* MoPt4 [I4/m], under biaxial strain of -1.2% in the (001) plane: DFT (r2SCAN) out-of-plane strain normal to (001) 1.343 %
* CdKO2Rb [I4mm], under biaxial strain of +1.5% in the (001) plane: hybrid DFT (HSE06) out-of-plane strain normal to (001) -0.730 %
* Al4SiSnTe2 [I-4], under biaxial strain of +2% in the (001) plane: hybrid DFT (HSE06) out-of-plane strain normal to (001) -1.861 %
* AlAu2GaY [P4/nmm], under biaxial strain of -0.8% in the (001) plane: DFT (r2SCAN) out-of-plane strain normal to (001) 0.962 %
* Hf2RuTi [P4/mmm], under biaxial strain of -1.5% in the (001) plane: DFT (r2SCAN) out-of-plane strain normal to (001) 1.592 %
* FeIr2Zn [P4/mmm], under biaxial strain of +2% in the (001) plane: DFT (PBEsol) out-of-plane strain normal to (001) -2.703 %
* CuO4RbW [I-4], under biaxial strain of +1.5% in the (001) plane: hybrid DFT (HSE06) out-of-plane strain normal to (001) -1.302 %
* Al2Cu4NbTi [P4/mmm], under biaxial strain of -1% in the (001) plane: DFT (r2SCAN) out-of-plane strain normal to (001) 1.320 %
* Cd2GeN4Si [I-42m], under biaxial strain of -1.5% in the (001) plane: DFT (r2SCAN) out-of-plane strain normal to (001) 1.269 %
* Hf4PdPt [P4/mmm], under biaxial strain of -1.5% in the (001) plane: DFT (r2SCAN) out-of-plane strain normal to (001) 2.376 %
* ZrTiPd2 [P4/mmm], -0.5% biaxial strain in the (001) plane: DFT (r2SCAN) out-of-plane strain normal to (001) 0.530 %
* AlRh6Zr [P4/mmm], under biaxial strain of -1% in the (001) plane: DFT (r2SCAN) out-of-plane strain normal to (001) 1.198 %
* Ta2NbMo3 [I4/mmm], -1.5% biaxial strain in the (001) plane: DFT (r2SCAN) out-of-plane strain normal to (001) 1.214 %
* Ge2W [I4/mmm], under biaxial strain of +1.2% in the (001) plane: DFT (r2SCAN) out-of-plane strain normal to (001) -0.511 %
* AlKO4Si [I-4], under biaxial strain of -1.5% in the (001) plane: hybrid DFT (HSE06) out-of-plane strain normal to (001) 1.293 %
* BaIrK2O4 [I-4m2], under biaxial strain of +2% in the (001) plane: hybrid DFT (HSE06) out-of-plane strain normal to (001) -1.075 %